Simulation summary

Q: What does LDA give for ordered Ge0.4Sn0.6 (space group C2/m)?
A: The density of states N(E) averaged over approximately EF ± 0.4 eV is 0.092 states/eV per atom.

Task: estimate the HSE06@PBE result for As2SSeCl2 (space group P21/m).
Answer: calculated band-gap energy 2.0 eV

Task: estimate the PBE result for an ordered In0.5Ga0.5P(11-20) slab (space group P3m1) (t_film = 4.0 Å).
Answer: surface energy 0.4 J m⁻²

Task: estimate the PBEsol result for a neutral vanadium antisite on the Sb site in V6AlSb (space group Pm-3) (calculated in a cell of 32 atoms).
Answer: density of states N(E) averaged over approximately EF ± 0.4 eV 1.271 states/eV per atom

Q: What does LDA give for a Cu2Al3(10-10) slab (space group P-3m1) (t_film = 7.2 Å)?
A: The workfunction is 4.6 eV.

Q: What does PBE give for BaCuNiAs2 (space group I-4m2)?
A: The a is 4.209 Å, the length of lattice vector c is 11.72 Å, the ρ_calc is 6.545 g cm⁻³, the mean distance to the closest neighbouring atom is 2.628 Å and the minimum nearest-neighbour distance is 2.425 Å.

Task: estimate the PBE+D3(BJ) result for a sheet of As2Sb2Se3Te3 (space group Cm) (1 layer).
Answer: ΔEf 0.1 eV/atom

Q: What does PBEsol give for a TiTaO4(010) slab (space group Cmmm) (t_film = 6.7 Å)?
A: The net magnetization is 0.2 μB per atom.

Q: What does PBE give for Tl3ClBr2 (space group P-6m2) (biaxially strained by -2.4% in the ordered crystal's own (0001) plane)?
A: The calculated max. energy gap near EF is 2.179 eV and the calculated energy of the lowest unoccupied state relative to the highest occupied state is 2.179 eV.

Q: What does r²SCAN give for ordered Mg0.75Cd0.125Hg0.125F2 (space group C2/m)?
A: The mean atomic volume is 12 Å³/atom.

Q: What does PBE give for a CsBiF6(11-20) slab (space group R-3) (t_film = 12.0 Å)?
A: The electron affinity χ is 6.6 eV.

Q: What does PBE give for a CuPt-ordered In0.5Ga0.5Sb(11-20) slab (space group R3m) (t_film = 8.9 Å)?
A: The ionization potential (IP) is 4.5 eV.

Task: estimate the GFN1-xTB (tight binding) result for As_Ge (site 2 of 5) in ordered Ge0.625Si0.375 (space group P3m1) (1/20 substitution).
Answer: calculated energy of the lowest unoccupied state relative to the highest occupied state 0.000 eV

Q: What does rev-vdW-DF2 give for a sheet of molysite (FeCl3) (space group R-3) (1 layer) (remark: not the ground state)?
A: The electron affinity χ is 7.0 eV.

Task: estimate the PBE result for a nanosheet of HfTeSe.
Answer: mean distance to the closest neighbouring atom 2.757 Å, separation of the outermost nuclei along the surface normal 3.693 Å, a 3.851 Å, lattice parameter b 6.700 Å, mean Se–neighbor distance (3 nearest neighbors) 2.693 Å and mean Te–neighbor distance (3 nearest neighbors) 2.894 Å

Q: What does PBE0@PBE give for a Ba2Li2CS(11-20) slab (space group P-6m2) (t_film = 8.3 Å)?
A: The calculated lowest direct bandgap is 1.009 eV.

Q: What does RPBE give for a Ti3SeS2(010) slab (space group Cm) (t_film = 9.8 Å)?
A: The workfunction is 3.2 eV.

Q: What does PET-MAD-S 1.6 (machine-learned potential) give for TiVGe2Si2 (space group F222)?
A: The mean atomic volume is 14 Å³/atom.

Q: What does PBE give for the (010) surface of Ti2CN (space group C2/m) (7.5 Å film)?
A: The calculated band-gap energy is 0.0 eV.

Q: What does r²SCAN give for the (110) surface of TiAg (space group P4/nmm) (8.0 Å film)?
A: The workfunction is 4.0 eV.

Q: What does PBE give for Ge_In in ordered In0.5Ga1.5S3 (space group R3) (1/4 substitution)?
A: The a is 6.312 Å, the length of lattice vector c is 17.08 Å, the avg. dopant–NN distance (6 neighbors) is 2.558 Å and the relative change in mean atomic volume is -0.434 %.

Task: estimate the PBEsol result for LuNbO4 (space group P2/c).
Answer: hole eff. mass (directional harmonic avg.) 1.656 m_e

Q: What does r2SCAN+D3(BJ) give for a nanosheet of Sn5ZnO6 (space group Pm) (1-layer slab)?
A: The calculated band-gap energy is 3.0 eV.

Task: estimate the PBEsol result for neutral V_Sb in pyrochlore Cd2Sb2O7 (pure-element reservoirs, 44-atom supercell).
Answer: E_form 12.9 eV

Q: What does MS2 give for BaPbS2O6 (space group P21/m) (remark: doubtful: it includes the strain energy of another functional's geometry)?
A: The alloy formation enthalpy from the Pnma parent compounds PbSO3 and BaSO3 is 4.168 meV atom⁻¹.

Q: What does LDA give for a Na3HF2(001) slab (space group C2/m) (t_film = 19.0 Å)?
A: The calculated band-gap energy is 3.7 eV.

Q: What does LDA give for TiSnO4 (space group I-4m2)?
A: The shear modulus (VRH average) is 48.14 GPa, the Hill-averaged Young's modulus is 132.9 GPa, the Poisson's ratio from the Hill-averaged bulk and shear moduli is 0.381, the polycrystalline longitudinal sound velocity is 6.930 km s⁻¹, the transverse elastic wave velocity in the polycrystal is 3.042 km s⁻¹ and the ΘD (elastic) is 443.4 K.

Q: What does LDA give for ordered Sn0.5Ge0.5O2 (space group Cmmm) (remark: doubtful: it includes the strain energy of another functional's geometry)?
A: The ΔEf is -2.0 eV/atom.

Q: What does PET-MAD-S 1.6 (machine-learned potential) give for Ag substituting for Cd in CdSnP2 (space group R3m) (1 in 7)?
A: The substitutional energy is 1.1 eV.

Q: What does PBEsol give for neutral V_Li in layered LiTiO2 (calculated in a cell of 28 atoms)?
A: The mean outward NN displacement Δr around the defect is 0.084 Å and the maximum change in position of a host atom is 0.086 Å.

Task: estimate the PBEsol result for a MnFeNi(11-20) slab (space group P3m1) (t_film = 6.1 Å) (remark: doubtful).
Answer: density of states N(E) averaged over approximately EF ± 0.2 eV 1.609 states/eV per atom

Task: estimate the PBE result for a Ga2NP(11-20) slab (space group P3m1) (t_film = 3.6 Å).
Answer: calculated band-gap energy 2.3 eV